First-principles data

Calculations on the gas-phase dissociative electron attachment e⁻ + ZrCl3(OMe) → ZrCl2(OMe) + Cl⁻ with B2GP-PLYP-D3(BJ)//ωB97X-D3(BJ) (remark: not checked against measurements) yield an E_th (thermochemical, 0 K) of 1.53 eV.

With B2GP-PLYP-D3(BJ)//ωB97X-D3(BJ), we obtain for the gas-phase reaction e + TaHCl₃ → TaCl₃ + H⁺ + 2e (remark: not checked against measurements; a ground state's spin is unsure) an E_th (thermochemical, 0 K) of 16.36 eV.

With CCSD(T)//ωB97X-D3(BJ), we obtain for the gas-phase dissociative electron attachment e⁻ + LiCp → Li + Cp⁻ (remark: not checked against measurements) an E_th (thermochemical, 0 K) of 1.88 eV.

With PBE0-D3(BJ)//ωB97X-D3(BJ), we obtain for the gas-phase reaction e + SiF₃(OH) → SiF₂(OH) + F⁺ + 2e (remark: not checked against measurements) an E_th (thermochemical, 0 K) of 24.19 eV.